DFT-PBEsol run on Si(001)-2×1 without spectator adsorbates, band of the Ge-H stretch of GeH bonded to Ge and two Si (2 modes per cell) at the reacting site before the step H* + H* → H2(g) (at the two atoms of one dimer (Ge-H and Ge-H)), 2.4 nm² supercell (remark: not checked against measurements; rough, from few k-points) finished: absolute IR intensity A per cell (E ∥ surface, both directions summed) = 78 km/mol